β-Sr2SiO4 (space group P2_1/c, no. 14) | r2SCAN+U, at the ground state's structure | estimated depth of Ce³⁺'s 5d level below the conduction band: 1.14 eV
SrAlSiN3 (space group Cc) | PBEsol, at the ground state's structure | estimated depth of Ce³⁺'s 5d level below the conduction band: 1.35 eV
GdO(OH) (space group P2_1/m, no. 11) | PBEsol, at the ground state's structure | estimated depth of Ce³⁺'s 5d level below the conduction band: -0.05 eV
La2Be2O5 (space group C2/c) | PBEsol, at the ground state's structure | estimated depth of Ce³⁺'s 5d level below the conduction band: 0.35 eV